Q: What does GGA-PBEsol give for a thin (001)-oriented layer of Ba₃Au₂Ge₄ (~9 Å thick, indexed on the ordered crystal's axes, outermost Ba replaced by Ca)?
A: The density of states within about 0.2 eV of the Fermi level is 0.689 states/eV per atom.

Q: What does DFT-LDA give for a neutral B interstitial in CaTl3 in Pm-3m (32-atom cell, Ca-rich) (remark: doubtful: it includes the strain energy of another functional's geometry)?
A: The formation energy is 2.31 eV.

Task: estimate the r²SCAN+SOC result for neutral antisite niobium on the aluminum sublattice (Nb_Al) in Nb₆PtAl in Pm3̄ (supercell of 32 atoms).
Answer: density of states within about 0.4 eV of the Fermi level 1.034 states/eV per atom

Task: estimate the r²SCAN+SOC result for a substitutional scandium impurity at the tungsten site (Sc_W) in tungsten digermanide (WGe₂) in I4/mmm (substitution level 1/9).
Answer: density of states within about 0.4 eV of the Fermi level 0.263 states/eV per atom

Q: What does EV93 give for YScRhPt in P4mm (remark: doubtful)?
A: The density of states within about 0.2 eV of the Fermi level is 0.489 states/eV per atom and the mean Fermi velocity is 5.643 10⁵ m/s.

Q: What does r²SCAN give for Sn substituting for Sc in SrSc2O4 in Fd-3m (1 in 8)?
A: The theoretical widest gap near the Fermi level is 2.793 eV and the theoretical gap between filled and empty levels is 0.000 eV.

Q: What does r²SCAN give for a neutral Nb vacancy (16-fold site) in Ta2Nb4Si5 in C2/c (44-atom cell, from the pure elements)?
A: The formation energy is 3.09 eV.

Q: What does r²SCAN give for S substituting for N (next to 2 Al, 3 In and 1 Sc) in ScIn2AlN4 in P2/m (1 in 16)?
A: The substitution energy is 1.57 eV.